According to r2SCAN+rVV10, EuY2O4 (Fd-3m, #227) has a mass density of 5.73 g cm⁻³, an energy relative to competing phases of 37 meV per atom and a cohesive energy (E_coh) of 6.87 eV/atom.
According to r²SCAN, Sc8As4Se3 (C2/m, #12) has a mass density of 4.65 g cm⁻³, an energy relative to competing phases of 52 meV per atom, a cohesive energy (E_coh) of 5.00 eV/atom and a density of states at the Fermi energy of 0.48 per eV per atom.
According to r²SCAN, MgZnGe (F-43m, #216) has a mass density of 4.85 g cm⁻³, an energy relative to competing phases of 92 meV per atom, a cohesive energy (E_coh) of 2.44 eV/atom and a density of states at the Fermi energy of 0.14 per eV per atom.
At the r²SCAN level, VMo5B4 (P4/m) shows a mass density of 8.60 g cm⁻³, an energy relative to competing phases of 12 meV per atom, a cohesive energy (E_coh) of 6.25 eV/atom and a density of states at the Fermi energy of 0.44 per eV per atom.
At the r2SCAN+rVV10 level, PbCl2-type BaBrCl (Pnma, #62) shows a mass density of 4.33 g cm⁻³, an energy relative to competing phases of 82 meV per atom and a cohesive energy (E_coh) of 4.42 eV/atom. When BaBrCl (Pnma) is measured, the density is 4.5 g/cm³ (Eu-doped).
At the r²SCAN level, Hf2ZnN (P63/mmc, #194) shows a mass density of 11.69 g cm⁻³, an energy relative to competing phases of 94 meV per atom, a cohesive energy (E_coh) of 5.84 eV/atom and a density of states at the Fermi energy of 0.37 per eV per atom.
At the r²SCAN level, Bi15Sc16TaS48 (R3, #146) shows a mass density of 4.87 g cm⁻³, an energy relative to competing phases of 62 meV per atom and a cohesive energy (E_coh) of 4.38 eV/atom.
At the r²SCAN level, Cu2PS4 (I-42m, #121) shows a mass density of 3.49 g cm⁻³, an energy relative to competing phases of -3 meV per atom, a cohesive energy (E_coh) of 3.61 eV/atom and a density of states at the Fermi energy of 0.69 per eV per atom.
According to r²SCAN, InZr4Te8 (R-3m) has a mass density of 5.56 g cm⁻³, an energy relative to competing phases of 12 meV per atom, a cohesive energy (E_coh) of 4.31 eV/atom and a density of states at the Fermi energy of 0.39 per eV per atom.
According to r2SCAN+rVV10, YAsS (Pnma) has a mass density of 5.27 g cm⁻³, an energy relative to competing phases of -81 meV per atom, a cohesive energy (E_coh) of 5.33 eV/atom and a density of states at the Fermi energy of 0.01 per eV per atom.
At the r²SCAN level, GdPdIn (P-62m) shows a mass density of 9.44 g cm⁻³, an energy relative to competing phases of -44 meV per atom, a cohesive energy (E_coh) of 4.37 eV/atom and a density of states at the Fermi energy of 0.54 per eV per atom.
At the vdW-DF-cx level, PbSe2 (P63mc) shows a mass density of 7.76 g cm⁻³, an energy relative to competing phases of 274 meV per atom and a density of states at the Fermi energy of 0.56 per eV per atom.
According to r²SCAN, ScTi (Pbcm, #57) has a mass density of 3.59 g cm⁻³, an energy relative to competing phases of 46 meV per atom, a cohesive energy (E_coh) of 4.31 eV/atom and a density of states at the Fermi energy of 0.27 per eV per atom.
According to r²SCAN, NiW23N48 (C2, #5) has a mass density of 5.59 g cm⁻³, an energy relative to competing phases of 263 meV per atom and a cohesive energy (E_coh) of 5.99 eV/atom.
According to r²SCAN, Ca2PbN (P63/mmc, #194) (spin polarization neglected) has a mass density of 5.41 g cm⁻³, a cohesive energy (E_coh) of 3.79 eV/atom and a density of states at the Fermi energy of 0.546 per eV per atom.
According to r²SCAN, Ag2Al2TeS3 (C2, #5) has a mass density of 4.39 g cm⁻³, an energy relative to competing phases of 49 meV per atom and a cohesive energy (E_coh) of 3.77 eV/atom.